Computed values

Within DFT-r2SCAN, hexagonal Sr$_{2}$CaAg$_{6}$(10$\bar{1}$0) in #191 (slab thickness = 7.1 Å) is found to have a computed band gap of 0.00 eV.
Within DFT-PBEsol, Nb substituting for Pd (next to 9 Pd and 5 Ti) in Ti3Pd5 in P4/mmm (1 in 20) is found to have a substitution energy of 1.96 eV.
Within DFT-HSE06, the (10-10) surface of Ag3Cu in R-3m (8.1 Å film) (remark: doubtful: it includes the strain energy of another functional's geometry) is found to have a surface energy of 0.88 J/m².
Hafnium substituting for zirconium (Hf$_{Zr}$) in tetragonal ZrHg in #123 (on 1 of 16 sublattice sites) was studied in DFT-HSE06, where its substitution energy equals 0.28 eV.
Within N12, the (0001) surface of NiGeO3 in R-3 (9.1 Å film) is found to have a largest spin moment on one atom of 1.514 μB.
Within HSE06+D3(BJ), a neutral native sulfur interstitial (S$_{i}$) in monoclinic TaW$_{3}$S$_{7}$Se in #8 (vs. pure elements, 24 atoms/cell) (remark: doubtful: it includes the strain energy of another functional's geometry) is found to have a formation energy of 1.99 eV.
Within DFT-r2SCAN, gold substituting for platinum (Au$_{Pt}$) (8-fold site) in monoclinic Ca$_{2}$Pt$_{6}$Pd$_{2}$P in #8 (on 1 of 18 sublattice sites) is found to have a density of states within about 0.4 eV of the Fermi level of 0.451 states/eV per atom.
Within v2-sregTM, a neutral zinc vacancy defect (Vac$_{Zn}$) (next to 1 Co, 1 Mg and 12 Zn) in triclinic MgCoZn$_{11}$ in #2 (supercell of 26 atoms) (remark: doubtful: a label or description may not fit the structure that was computed) is found to have a density of states within about 0.4 eV of the Fermi level of 0.336 states/eV per atom.
orthorhombic Ba$_{2}$Sr$_{2}$SeTe$_{3}$ in #65 was studied in DFT-PBEsol, where its bulk modulus equals 36 GPa.
tetragonal La$_{3}$PtTe$_{2}$(100) in #139 (slab thickness = 4.5 Å) was studied in DFT-r2SCAN, where its work function equals 2.65 eV.
Within DFT-HSE06, trigonal NiBiTe(11$\bar{2}$0) in #156 (slab thickness = 4.0 Å) (remark: doubtful) is found to have a work function of 4.69 eV.
Within DFT-PBEsol, monoclinic GaI$_{2}$(100) in #5 (slab thickness = 20.6 Å) is found to have a surface energy of 0.07 J/m².
A neutral indium vacancy defect (Vac$_{In}$) in trigonal Mg$_{6}$RhIn$_{2}$ in #157 (vs. pure elements, 54 atoms/cell) was studied in DFT-HSE06 (remark: doubtful: it includes the strain energy of another functional's geometry), where its formation energy equals 1.01 eV.
Within DFT-PBEsol, trigonal Co$_{2}$Ni$_{7}$(11$\bar{2}$0) in #162 (slab thickness = 6.4 Å) is found to have a density of states within about 0.2 eV of the Fermi level of 1.391 states/eV per atom, a spin polarisation near the Fermi level of -75.28 % and a largest spin moment on one atom of 1.819 μB.
orthorhombic Nb$_{3}$SiN(110) in #63 (slab thickness = 12.5 Å) was studied in r²SCAN+rVV10+SOC (remark: doubtful: it includes the strain energy of another functional's geometry), where its surface energy equals 2.76 J/m².
Zr4ZnIn in C2/m was studied in BEEF-vdW, where its density of states within about 0.2 eV of the Fermi level equals 0.908 states/eV per atom.
cubic Cr$_{4}$Ru$_{8}$Be$_{3}$Sn in #221 was studied in DFT-PBEsol, where its bulk modulus equals 262 GPa.
In2Sn2O7 in C2/m was studied in DFT-HSE06, where its volume equals 14.9 Å³ per atom.
rhombohedral Tl$_{2}$ZrBr$_{6}$ in #148 was studied in r²SCAN+rVV10, where its hole mass (harmonic mean over directions) equals 1.422 m_e.
Within PET-OMat-S (machine-learned potential), tetragonal TiNbWAl(110) in #99 (slab thickness = 11.5 Å) is found to have a surface energy of 2.20 J/m².
tetragonal LaAg$_{2}$SnGe(100) in #107 (slab thickness = 4.4 Å) was studied in DFT-r2SCAN, where its work function equals 3.91 eV.
CrNi2 in I4/mmm was studied in DFT (LDA), where its volume equals 10.2 Å³ per atom.
Within DFT-r2SCAN, orthorhombic La$_{2}$AuCu(110) in #31 (slab thickness = 7.9 Å) is found to have a mean distance to the nearest neighbour of 2.883 Å, a distance between the film's outermost nuclei of 6.967 Å and a shortest distance between two atoms of 2.654 Å.
orthorhombic In$_{2}$AlSb$_{3}$(010) in #44 (slab thickness = 20.3 Å) was studied in DFT-PBEsol, where its ionization potential equals 4.60 eV.
Germanium substituting for gallium (Ge$_{Ga}$) in rhombohedral LaGaO$_{3}$ in #167 (on 1 of 6 sublattice sites) was studied in DFT-r2SCAN, where its substitution energy equals 3.01 eV.
Within DFT-r2SCAN, tetragonal ordered SnAs$_{0.8}$P$_{0.2}$(110) in #139 (slab thickness = 11.3 Å) is found to have a density of states within about 0.2 eV of the Fermi level of 0.369 states/eV per atom.
Au3Bi3In2 in Pmmm was studied in DFT-r2SCAN, where its density of states within about 0.4 eV of the Fermi level equals 0.430 states/eV per atom.
cubic YbIn in #221 was studied in DFT-r2SCAN (remark: doubtful: the average over energy may be far from the value at the Fermi level itself, and can even change the other way), where its density of states within about 0.4 eV of the Fermi level equals 5.383 states/eV per atom.
rhombohedral Sc$_{4}$Co$_{2}$Cu(0001) in #166 (slab thickness = 14.1 Å) was studied in DFT-PBEsol, where its surface energy equals 1.13 J/m².
orthorhombic Mg$_{2}$Ir$_{3}$Zn$_{3}$ in #38 was studied in DFT (LDA) (remark: doubtful: it includes the strain energy of another functional's geometry), where its formation energy equals -0.24 eV per atom.
Titanium substituting for aluminum (Ti$_{Al}$) (site 1 of 3) in monoclinic ordered Ga$_{0.25}$Al$_{0.75}$Sb in #9 (on 1 of 12 sublattice sites) was studied in SOGGA, where its net spin moment of the cell equals 1.001 μB and its largest spin moment on one atom equals 0.817 μB.
Within DFT-r2SCAN, a neutral scandium vacancy defect (Vac$_{Sc}$) (site 3 of 3) in tetragonal Sc$_{6}$InAlN$_{8}$ in #111 (supercell of 32 atoms) is found to have a mean outward shift of the defect site's first shell of neighbours of 0.324 Å and a largest shift of a host atom of 0.346 Å.